First-principles data

[r2SCAN] Cd2Co2Ge (#164): calculated density = 8.757 g/cm³, average distance from each atom to its closest neighbor = 2.488 Å, a-axis lattice constant = 4.019 Å, c = 5.631 Å, mean Cd-site bond distance (CN = 11) = 2.864 Å